First-principles data

[ωB97X-D3(BJ)] gaseous SiMeF3⁻, doublet, anion of: trifluoro(methyl)silane (remark: the ion is at best metastable): maximum F–Si–F valence angle = 163 deg